Compound & Symmetry & Theory & Remark & Electron effective mass [electron masses] \\
\hline
TiK2Cl2I4 & C2/m & r2SCAN+D3(BJ)-ATM & doubtful & 1.48 \\
barium thioaluminate (BaAl2S4) & I422 & PBEsol & doubtful & 0.62 \\